Computed values

C at an interstitial site near the interface between (1-100)-oriented 4H-SiC and its SiO<sub>2</sub> overlayer, 1.0 Å into the amorphous SiO2 from interface 1, bonded to 1 C + 1 O at charge +2, bonded to 1 O at charge -2 by TASK (remark: one site in one model; shallow levels aren't counted; includes a wider rearrangement of the stack; its rebonding leaves an atom further out short of a bond) => stable charge with the Fermi level at the VBM of 4H-SiC 1 e, stable charge with the Fermi level at the CBM of 4H-SiC -1 e